At the DFT-PBEsol level, O6 Se2 Sn1 (P2<sub>1</sub>/c, No. 14) (biaxially strained by +1.2% in the (100) plane) shows a volume of 15.3 Å³ per atom. According to DFT-PBEsol, Cu1 Pt1 Sc1 Zn1 (F-43m, No. 216) has a volume of 15.0 Å³ per atom. According to DFT-r2SCAN, ordered Mg<sub>0.25</sub>Cd<sub>0.75</sub>Se (P-43m, No. 215) has a volume of 28.2 Å³ per atom. According to rSCAN, Ag4 Ca1 Sb2 (R-3m, No. 166) has a density of states within about 0.2 eV of the Fermi level of 0.143 states/eV per atom. At the DFT-HSE06 level, AlGa3Se4 (C2) shows a calculated band gap of 1.79 eV. According to DFT-r2SCAN, Cu6 Ge1 Pd1 (P-6m2, No. 187) has a volume of 12.4 Å³ per atom. According to WC, Ba3 Zn2 (P-3m1, No. 164) has a volume of 33.0 Å³ per atom. According to PET-MAD-S 1.6 (machine-learned potential), Fr2CsH3 (I4/mmm) (remark: without LO-TO splitting) has a top optical phonon of 557 cm⁻¹.